According to DFT-PBEsol, SiO2(101)-supported Al_4 (α-cristobalite phase, 2.4 –OSiMe3 and 2.4 –OH per nm² of surface) (lowest total energy among the structures sampled, no cluster-surface reaction) (remark: the same calculation in r2SCAN+rVV10 missed its lab check; may include a change of the surface itself; an atom lies within the surface; rests on an intact structure that is metastable against reacting with the surface) has a formation energy per atom with respect to bulk metal of 1.91 eV, a per-atom atomization energy of the supported cluster, to free atoms and the bare surface of 1.90 eV and a fragmentation energy, N → 2 + 2 atoms, both fragments adsorbed of 3.00 eV.
According to r2SCAN ΔSCF on r2SCAN+rVV10 geometries, a Cl atom (in Cl4Ta; bonded to Ta; one of 2 alike) of the adsorbed product of the step O-H* + TaCl5 → O-TaCl4* + HCl on hydroxylated monoclinic HfO2(001) surface (7.6 bridging OH/nm²) (surface concentration Γ = 0.95 nm⁻²) (remark: not checked against measurements; the product may have lower forms) has a Cl 2p3/2 core-level shift vs. the mean of the 5 Cl atoms bonded to Ta in gas-phase TaCl5 of -2.15 eV, an initial-state part of the Cl 2p3/2 BE shift, referenced to Cl bonded to Ta in gaseous TaCl5, mean over 5 such atoms of -1.18 eV and a final-state component of the Cl 2p3/2 core-level shift (CLS) vs. Cl bonded to Ta in gas-phase TaCl5, mean of 5 such atoms of -0.97 eV.
According to optB86b-vdW on r2SCAN geometries, Pt diffusion by exchange with a vacancy in copper dialuminide (CuAl2) (space group I4/mcm, tetragonal) (starting from an Pt_Al–V_Al pair, whose minimum-energy arrangement puts Pt on the Cu sublattice) (remark: not checked against measurements; activation energies built on it missed their lab check) has a migration energy along [001] of 0.85 eV, an upper bound on the barrier to 3D long-range migration, E_m of 0.98 eV and a peak energy of the highest impurity–vacancy exchange step, measured from the most strongly bound impurity–vacancy pair of 0.85 eV.
According to optB88-vdW//rev-vdW-DF2, the reaction Ir(C2H4)2(Cp)* → Ir(C2H4)2* + (Cp)* on Ir(111) precovered with 7.4 O per nm² (supercell area of 1.61 nm²) (remark: the same calculation in rev-vdW-DF2 missed its lab check on clean surfaces' barriers; the barrier may be far too high, as the path may not begin at the reactant's lowest pose; any barrier to entering the layer is left out; DFT didn't follow the whole path) has a transition-state energy relative to the gas-phase reactant of -0.04 eV.